Crystal  Space group  System  Method  Remark  Result
Si(100)-(2×1) with every dimer capped by one OH and one H, the OH groups aligned on one side of the row  -  C atom (in C7H6O; bonded to H, O and C, and to Si of the surface) of reacted benzaldehyde (inserted into a surface Si-Si bond), coverage 0.85 per nm²  HSE06 ΔSCF on r2SCAN+rVV10 geometries  not checked against measurements; other products may be lower  core-level C 1s binding-energy shift (relative to C bonded to H, O and C in gaseous benzaldehyde) -2.99 eV
amorphous indium-gallium oxide (1:1 In:Ga)  -  O atom (bonded to 2 In and 1 Ga; 3.51 Å from the defect) at interstitial H (charge +1; as a hydroxyl; nearest metals In at 2.7 Å, In at 2.7 Å, Ga at 2.8 Å, In at 2.8 Å and In at 2.9 Å)  DFT (r2SCAN)  not checked against measurements; a learned potential made the glass; includes a lasting rearrangement of the glass; without the cell's charged background, about 0.2 eV higher per unit of positive charge; with the core hole its sign may differ  initial-state O 1s binding energy relative to the average for oxygen in the defect-free film 0.12 eV; initial-state oxygen 1s core-electron binding energy minus that of the same atom without the defect 0.28 eV
bare TiN(100)  -  GaCl3 adsorbed, 1.16 nm² cell, gas at 10 Pa  transition-state theory on rev-vdW-DF2//r2SCAN+rVV10  not checked against measurements; the adsorbed molecule has a nearly broken bond  log10 of the equilibrium fractional coverage by the intact molecule at 250 °C, ignoring reactions 0.0
antipolar orthorhombic ZrO2 (Pbca) with 6.25 cat.% La, 6.25 cat.% Ga and charge-compensating oxygen vacancies (3.12% of O sites)  -  stress-free, one quasi-random Zr28La2Ga2O62 cell  HSE06 on r2SCAN+rVV10 geometries  not checked against measurements; the polar phase is strongly distorted  E − E_Pca2_1 8.5 meV per formula unit
reaction H3PO4 + Si(OH)2(CH2Cl)(OSiH3) → Si(OH)2(CH2Cl)(OP(O)(OH)2) + SiH3(OH) in aqueous solution  -  undissociated molecules at 1 mol/L in pure water, no explicit solvent  r2SCAN-D4/SMD//B3LYP-D4  checked against only a few measurements  Gibbs free energy change for the reaction at 25 °C 12.4 kJ/mol
A-lanthana  -  Mn replacing La, net spin 4 μB at charge 0 and 5 μB at charge -1  DFT (r2SCAN)  from an extrapolated curve; such values missed their lab check  E_rel (q = -1, from the q = 0 geometry) 2.20 eV
beta-silicon nitride  #176  N vacancy, 6h N site, charge +1, no free-carrier scattering, 1e20 defects/cm³  r2SCAN + T-matrix and Boltzmann transport  this method missed its lab check on dopants that give free carriers; the defect's scattering is probably a little low; this method makes the pure crystal's conductivity far too high; a lower structure may have been missed; this charge state may not be the stable one  average inverse relaxation time for phonon-defect scattering at 2 THz 0.96 ns⁻¹; average inverse relaxation time for phonon-defect scattering at 3 THz 9.1 ns⁻¹; average inverse relaxation time for phonon-defect scattering at 4 THz 110 ns⁻¹; average inverse relaxation time for phonon-defect scattering at 6 THz 110 ns⁻¹; average inverse relaxation time for phonon-defect scattering at 8 THz 97 ns⁻¹; average inverse relaxation time for phonon-defect scattering at 12 THz 110 ns⁻¹
Ti adatom on Si-terminated NiSi2(111) (fluorite structure), one per surface cell  -  cut with its top layer 0.78 Å above the next (Ni) layer, 151 Å² surface cell  DFT (r2SCAN)  -  average Ni–Ti bond length between deposited atoms and the substrate 2.77 Å; average Si–Ti bond length between deposited atoms and the substrate 2.47 Å